Calculated properties

Compound & Space group & Theory & Mean atomic volume [Å^3/atom] \\
\hline
TlIrS$_{2}$ & R$\bar{3}$m & r2SCAN & 21 \\